DFT results

Task: estimate the DFT-PBEsol result for AlAuHf (P-6m2) (remark: without LO-TO splitting).
Answer: highest phonon wavenumber at q = 0 (without LO–TO splitting) 336 cm^-1